DFT results

Co5O8 (space group Cmc2_1, no. 36) / r²SCAN+U / volume 9.3 Å³ per atom